crystal; symmetry; method; remark; energy of mixing from MnB2 and WB2 in the P6/mmm structure [meV/atom]
orthorhombic WMnB₄; Immm; HSE; doubtful: the cell and its end members may not have kept one structure; -97.44